DFT results

At the r2SCAN level, a sheet of ZrSnS4 (space group P2/m) (3 layers) shows an E_vac − E_VBM of 6.85 eV.
At the r2SCAN level, a two-dimensional crystal of BaFI shows an E_vac − E_VBM of 7.16 eV.
According to mBJ, HfSn3O8 (space group #10) has a calculated largest Eg near the Fermi energy of 3.428 eV and a calculated gap between the highest occupied and lowest unoccupied levels of 3.428 eV.
According to r2SCAN, a neutral vacancy on the Sc sublattice (V_Sc) in ScCu2AlO4 (space group #164) (32-atom cell) has a total spin moment ms of the cell of 3 Bohr magnetons and a max. atomic spin moment ms of 0.237 Bohr magnetons.
At the PBEsol level, a Ga3PAsSb(11-20) slab (space group #156) (4.1 Å film) shows a surface energy of 0.50 J/m^2.
According to r2SCAN+rVV10, a two-dimensional crystal of 2H-tungsten ditelluride (2 layers) has a cleavage energy Ecl of 0.38 J/m^2.
At the PBEsol level, the (10-11) surface of magnesium phosphide (Mg3P2) (space group #164) (12.5 Å film) shows an average nearest-neighbour interatomic distance of 2.511 Å, a vertical distance between the film's topmost and bottommost nuclei of 12.17 Å and a shortest interatomic distance of 2.386 Å.
According to LDA, a two-dimensional crystal of SnGeSb4Te8 (space group #12) (1 layer) has an EA of 4.46 eV.
At the PBE level, a CaZnF4(001) slab (space group #88) (8.4 Å film) shows an E_vac − E_VBM of 8.29 eV.
At the MACE-MPA-0 (machine-learned potential) level, SnC3Si20 (space group #156) shows a bulk modulus B0 of 80 GPa.
At the PET-OMat-S (machine-learned potential) level, WSiC2 (space group #160) shows a lowest q = 0 optical phonon frequency ν_opt (minus sign if imaginary) of 145.9 cm^-1.
At the PBEsol level, a neutral vacancy on the Ge sublattice (V_Ge) (site 3 of 3) in SiGe3N4O2 (space group #1) (30-atom cell) (remark: doubtful: the moment doesn't fit the electron count, so bands are partly filled on this k-mesh) shows a total spin moment ms of the cell of 2.926 Bohr magnetons and a max. atomic spin moment ms of 0.648 Bohr magnetons.
According to r2SCAN, a Nb2MoCN2(11-20) slab (space group #187) (4.4 Å film) (remark: doubtful: it includes the strain energy of another functional's geometry) has a surface energy of 2.88 J/m^2.
At the BLYP level, W2Mo2GeSi7 (space group #6) shows an electronic DOS in a window of about ±0.4 eV centered on the Fermi energy of 0.134 states/eV per atom.
According to PBEsol, Mg3CdF8 (space group #63) has an a-axis lattice constant of 6.359 Å, a lattice constant b of 13.54 Å and a c-axis lattice parameter of 6.687 Å.
At the SCAN level, In4SeS3 (space group Pm-3m) shows an electronic DOS in a window of about ±0.4 eV centered on the Fermi energy of 0.423 states/eV per atom.
According to PBEsol, a P substitutional on C (P_C) (site 1 of 3) in 6H-silicon carbide (1 in 24) has an a-axis lattice constant of 3.108 Å, a c-axis lattice parameter of 15.26 Å, an average bond length at the dopant site (4 nearest neighbors) of 2.152 Å and a lattice volume change on a per-atom basis of 2.396 %.
At the HSE06@PBE level, a two-dimensional crystal of boron nitride (BN) (space group #187) (1 layer) shows an EA of 0.98 eV. As measured, BN (cubic, F-43m) has an electron affinity of -0.3 eV.
At the SCAN level, neutral Sn on the As site (Sn_As) in NaCl-type tin arsenide (32-atom cell) shows an electronic DOS in a window of about ±0.4 eV centered on the Fermi energy of 0.353 states/eV per atom.
At the PBE level, the (10-10) surface of tungsten mononitride (WN) (space group #186) (7.6 Å film) shows a workfunction of 4.34 eV. As measured, WN (phase not stated) has a work function of 5 eV (capacitor top electrode material).
At the r2SCAN level, an Au substitutional on Ru (Au_Ru) (next to 3 Cu, 3 Mo and 6 Ru) in MoRu3Cu2 (space group #187) (8.33% Au) shows an a-axis lattice constant of 2.717 Å, a c-axis lattice parameter of 12.83 Å, an average bond length at the dopant site (12 nearest neighbors) of 2.726 Å and a lattice volume change on a per-atom basis of 1.091 %.
At the PBEsol level, an IrCo3Ru2(10-10) slab (space group #164) (9.1 Å film) shows a surface energy of 2.85 J/m^2.
At the PET-OMAD-S (machine-learned potential) level, VSiC2 (space group #160) shows a V/N of 10.8 Å³/atom.
At the MACE-MPA-0+D3(BJ) (machine-learned potential) level, the (100) surface of zirconium germanate (ZrGeO4) (space group #119) (5.7 Å film) shows a surface energy of 0.94 J/m^2.